With r2SCAN, for its lowest face, we obtain for α-LiAlO2 (R-3m) a surface energy of 1.12 J/m² and an ionisation energy of the face of 6.19 eV.